A neutral phosphorus-site vacancy (V_P) in SrLa2P (space group Cm, No. 8) (36-atom cell) was studied in r2SCAN, where its electronic DOS in a window of about ±0.4 eV centered on the Fermi energy equals 1.310 states/eV per atom.

Within PBEsol, rhodium at the arsenic position (Rh_As) in luzonite Cu3AsS4 (1 in 4) is found to have an electronic DOS in a window of about ±0.4 eV centered on the Fermi energy of 0.328 states/eV per atom.

P substituting for N in Hf6NO (space group P-31c) (1 in 4) was studied in r2SCAN+SOC, where its electronic DOS in a window of about ±0.4 eV centered on the Fermi energy equals 0.509 states/eV per atom.

Yttrium at the tantalum position (Y_Ta) in 1T-tantalum disulphide (space group P-3m1, No. 164) (1 in 9) was studied in HSE06, where its electronic DOS in a window of about ±0.4 eV centered on the Fermi energy equals 0.359 states/eV per atom.